Compound & System & Theory & Remark & Result \\
\hline
perovskite BaTiO$_{3}$:Mg,La (1 Mg_Ti + 2 La_Ba per 8 f.u.) & most stable ordering identified (Cm), optimized at zero stress & r²SCAN+rVV10 & not checked against measurements & La effective coordination number 10.9; maximum La displacement from the ideal position 0.23 angstrom; average distance from Ti to its bonded neighbors 1.953 angstrom; length of the shortest bond to any titanium atom 1.854 angstrom; Ti effective coordination number 5.5; maximum Ti displacement from the ideal position 0.18 angstrom \\
non-polar orthorhombic (Pbcn) ZrO2 with La on 6.25% of the cation sites and Cl on 3.12% of the anion sites & stress-free, one quasi-random Zr30La2O62Cl2 cell & r²SCAN+rVV10 & - & effective coordination number of lanthanum 7.2; mean bond length at La sites 2.438 angstrom; effective coordination number of zirconium 5.9; mean bond length at Zr sites 2.118 angstrom; effective coordination number of oxygen 3.0; mean bond length at O sites 2.125 angstrom \\
antipolar Pbca phase of Hf$_{0.25}$Zr$_{0.75}$O$_{2}$ with La substituted on 12.5% of the cation sites and 3.12% of the O sites vacant for charge compensation & fully relaxed Zr$_{21}$Hf$_{7}$La$_{4}$O$_{62}$ supercell, one special quasi-random structure & r²SCAN+rVV10 & - & effective coordination number of lanthanum 7.1; mean bond length at La sites 2.427 angstrom; effective coordination number of zirconium 6.5; mean bond length at Zr sites 2.142 angstrom; effective coordination number of hafnium 6.6; mean bond length at Hf sites 2.131 angstrom \\
polar orthorhombic HfO$_{2}$ (space group Pca2_1) with 6.25% of the cations replaced by La and 6.25% by V & fully relaxed Hf$_{28}$La$_{2}$V$_{2}$O$_{64}$ supercell, one special quasi-random structure & r²SCAN+rVV10 & - & effective coordination number of lanthanum 6.8; mean bond length at La sites 2.374 angstrom; effective coordination number of hafnium 6.5; mean bond length at Hf sites 2.125 angstrom; effective coordination number of vanadium 4.4; mean bond length at V sites 1.820 angstrom \\
polar orthorhombic HfO$_{2}$ (space group Pca2_1) with 3.12% of the cations replaced by La and 3.12% by V & fully relaxed Hf$_{30}$LaVO$_{64}$ supercell, one special quasi-random structure & r²SCAN+rVV10 & - & effective coordination number of lanthanum 6.8; mean bond length at La sites 2.359 angstrom; effective coordination number of hafnium 6.6; mean bond length at Hf sites 2.128 angstrom; effective coordination number of vanadium 4.8; mean bond length at V sites 1.855 angstrom \\
antipolar Pbca phase of ZrO$_{2}$ with La substituted on 12.5% of the cation sites and 3.12% of the O sites vacant for charge compensation & coherent with the (111) plane of the polar phase at -2% biaxial strain, in its own most stable orientation, one SQS supercell (Zr$_{28}$La$_{4}$O$_{62}$) & r²SCAN+rVV10 & - & effective coordination number of lanthanum 7.2; mean bond length at La sites 2.418 angstrom; effective coordination number of zirconium 6.6; mean bond length at Zr sites 2.138 angstrom; effective coordination number of oxygen 3.3; mean bond length at O sites 2.152 angstrom \\